Calculated properties

Compound & System & Functional & Remark & Result \\
\hline
isolated Mn⁰–Rb⁰ atom pair & lowest electronic state found, classical scattering by the repulsive part of the potential, by centre-of-mass energy & scalar-relativistic MP2 & not checked against measurements; less sure, as one determinant describes the pair poorly & diffusion cross-section Q⁽¹⁾ at E = 100 eV 3.86 Å²; diffusion cross-section Q⁽¹⁾ at E = 300 eV 2.40 Å²; diffusion cross-section Q⁽¹⁾ at E = 1000 eV 1.30 Å²; diffusion cross-section Q⁽¹⁾ at E = 3000 eV 0.651 Å² \\
an isolated pair of neutral C and S atoms & lowest electronic state found, classical scattering by the repulsive part of the potential, by centre-of-mass energy & scalar-relativistic MP2 & not checked against measurements & diffusion cross-section Q⁽¹⁾ at E = 100 eV 1.96 Å²; diffusion cross-section Q⁽¹⁾ at E = 300 eV 1.00 Å²; diffusion cross-section Q⁽¹⁾ at E = 1000 eV 0.407 Å² \\
isolated Mg⁰–Cs⁰ atom pair & lowest electronic state found, classical scattering by the repulsive part of the potential, by centre-of-mass energy & scalar-relativistic PBE0 & not checked against measurements & diffusion cross-section Q⁽¹⁾ at E = 100 eV 4.35 Å²; diffusion cross-section Q⁽¹⁾ at E = 300 eV 2.40 Å²; diffusion cross-section Q⁽¹⁾ at E = 1000 eV 1.19 Å²; diffusion cross-section Q⁽¹⁾ at E = 3000 eV 0.556 Å² \\
isolated V⁰–Ta⁰ atom pair & lowest electronic state found, classical scattering by the repulsive part of the potential, by centre-of-mass energy & scalar-relativistic r2SCAN & not checked against measurements & diffusion cross-section Q⁽¹⁾ at E = 100 eV 3.83 Å²; diffusion cross-section Q⁽¹⁾ at E = 300 eV 2.54 Å²; diffusion cross-section Q⁽¹⁾ at E = 1000 eV 1.48 Å²; diffusion cross-section Q⁽¹⁾ at E = 3000 eV 0.801 Å² \\